Simulation summary

Compound	System	Method	Remark	Result
a-In–Ga–Zn–O with cation ratio In:Ga:Zn = 10:1:1	In atom (bonded to 6 O; 3.84 Å from the defect) at an O vacancy holding one H (charge -1; as H on metal; the missing O was bonded to 4 In; nearest metals In at 2.2 Å, In at 2.2 Å, In at 2.2 Å, In at 2.3 Å and In at 3.6 Å)	r²SCAN	such values missed their lab check, which had only other elements; a learned potential made the glass; it may ionize in a larger cell; metals trap two of the electrons, and in HSE06 such forms are almost never as stable as charge +1	quadrupole coupling constant C_Q of ¹¹⁵In 157 MHz; EFG asymmetry parameter η 0.68
amorphous In-Ga-O with In:Ga = 2:1	In atom (bonded to 6 O; 3.38 Å from the defect) at an O vacancy (charge +2; the missing O was bonded to 2 In and 1 Ga; nearest metals Ga at 1.8 Å, In at 2.5 Å, In at 2.6 Å, In at 2.9 Å and In at 3.4 Å)	LAK on r2SCAN geometries	such values missed their lab check, which had only other elements; a learned potential made the glass; includes a lasting rearrangement of the glass	quadrupole coupling constant C_Q of ¹¹⁵In 170 MHz
amorphous In-Ga-O with In:Ga = 3:1	In atom (bonded to 5 O; to 6 O without the defect; 2.45 Å from the defect) at an O vacancy (charge 0; the missing O was bonded to 3 In and 1 Ga; nearest metals Ga at 1.6 Å, In at 1.9 Å, In at 2.4 Å, In at 2.5 Å and In at 3.7 Å)	HSE06 on r2SCAN geometries	such values missed their lab check, which had only other elements; a learned potential made the glass	quadrupole coupling constant C_Q of ¹¹⁵In 312 MHz
amorphous In-Ga-O with In:Ga = 1:1	In atom (bonded to 5 O at 2.03 to 2.27 Å), defect-free, melt-quenched sample 2	r2SCAN with semicore states	such values missed their lab check, which had only other elements; a learned potential made the glass; the sign means little, as η is near 1	quadrupole coupling constant C_Q of ¹¹⁵In 234 MHz
amorphous In-Zn-O with In:Zn = 1:1	In atom (bonded to 5 O; 2.10 Å from the defect) at an O vacancy (charge +2; the missing O was bonded to 2 In and 1 Zn; nearest metals In at 2.0 Å, In at 2.1 Å, Zn at 2.8 Å, Zn at 3.3 Å and Zn at 3.5 Å)	LAK on r2SCAN geometries	such values missed their lab check, which had only other elements; a learned potential made the glass; the sign means little, as η is near 1	quadrupole coupling constant C_Q of ¹¹⁵In 207 MHz
a-In–Ga–Zn–O with cation ratio In:Ga:Zn = 2:2:1	In atom (with a share of the trapped electrons; neighbours O at 2.15, 2.21, 2.23, 2.24 and 2.30 Å; nearest metal In at 2.90 Å; 4.12 Å from the defect) at interstitial H (charge -1; as a hydroxyl; nearest metals In at 2.6 Å, In at 2.6 Å, In at 2.7 Å, Ga at 2.8 Å and In at 2.8 Å)	LAK on r2SCAN geometries	such values missed their lab check, which had only other elements; a learned potential made the glass; it may ionize in a larger cell; metals trap two of the electrons, and in HSE06 such forms are almost never as stable as charge +1	quadrupole coupling constant C_Q of ¹¹⁵In 106 MHz; EFG asymmetry parameter η 0.66
amorphous InGaZnO4 (cooled at 270 K/ps)	In atom (bonded to 5 O; 3.52 Å from the defect) at an O vacancy holding one H (charge -1; as H on metal; the missing O was bonded to 2 In and 2 Zn; nearest metals Zn at 1.9 Å, In at 2.0 Å, In at 2.5 Å, Zn at 2.8 Å and In at 3.5 Å)	LAK on r2SCAN geometries	such values missed their lab check, which had only other elements; a learned potential made the glass; metals trap two of the electrons, and in HSE06 such forms are almost never as stable as charge +1; includes a lasting rearrangement of the glass	quadrupole coupling constant C_Q of ¹¹⁵In 197 MHz
a-In–Ga–Zn–O with cation ratio In:Ga:Zn = 3:1:2	In atom (bonded to 6 O at 2.18 to 2.30 Å), defect-free, melt-quenched sample 2	LAK on r2SCAN geometries	such values missed their lab check, which had only other elements; a learned potential made the glass	quadrupole coupling constant C_Q of ¹¹⁵In -66 MHz
amorphous-phase In2O3	In atom (bonded to 6 O at 2.10 to 2.52 Å), defect-free, melt-quenched sample 1	HSE06 on r2SCAN geometries	such values missed their lab check, which had only other elements; a learned potential made the glass	quadrupole coupling constant C_Q of ¹¹⁵In 285 MHz
amorphous In-Zn-O with In:Zn = 1:3	In atom (bonded to 6 O at 2.13 to 2.25 Å), defect-free, melt-quenched sample 1	LAK on r2SCAN geometries	such values missed their lab check, which had only other elements; a learned potential made the glass	quadrupole coupling constant C_Q of ¹¹⁵In 65 MHz
amorphous In-Ga-O with In:Ga = 1:2	In atom (bonded to 6 O; 3.86 Å from the defect) at interstitial H (charge -1; as H on metal; nearest metals Ga at 1.5 Å, Ga at 2.2 Å, Ga at 2.8 Å, Ga at 3.1 Å and Ga at 3.7 Å)	LAK on r2SCAN geometries	such values missed their lab check, which had only other elements; a learned potential made the glass; usually not the lowest form at this charge; includes a lasting rearrangement of the glass	quadrupole coupling constant C_Q of ¹¹⁵In 61 MHz
amorphous In-Zn-O with In:Zn = 5:1	In atom (bonded to 5 O; 3.91 Å from the defect) at interstitial H (charge -1; as H on metal; nearest metals In at 1.9 Å, In at 2.0 Å, In at 2.2 Å, In at 3.2 Å and Zn at 3.3 Å)	r²SCAN	such values missed their lab check, which had only other elements; a learned potential made the glass; usually not the lowest form at this charge	quadrupole coupling constant C_Q of ¹¹⁵In 269 MHz; EFG asymmetry parameter η 0.59